DFT (PBEsol) gives B replacing Si at the (011) twin boundary in NiSi with the MnP structure (one solute atom per 0.66 nm²) (remark: not checked against measurements) a segregation energy at the most stable site, relative to a substitutional site in bulk NiSi (negative = favorable segregation) of -0.20 eV.

r²SCAN+rVV10 predicts that Ni substituting for Si at the coincidence interface of Pnma NiSi(010) with two sheets of graphene (substituting for Si 3.4 Å from the interface plane, one antisite atom per 1.13 nm², matched at 4:21 surface cells, rotated by 12.6°, graphene strained by 2.4% and 1%) (remark: not checked against measurements; an idealized interface, with no sites tried inside the graphene) has an energy change on moving the solute from a substitutional site in bulk NiSi to the segregation site of -0.74 eV.

DFT (PBEsol) gives S substituting for Si at the coincidence interface of Pnma NiSi(010) with Ta-terminated WC-type TaN(0001) (one solute atom per 1.42 nm², matched at 5:19 surface cells, rotated by 7.4°, TaN strained by 3.5% and -3%) (remark: not checked against measurements; an idealized interface, with no sites tried inside the TaN) a segregation energy at the most stable site, relative to a substitutional site in bulk NiSi (negative = favorable segregation) of -0.77 eV.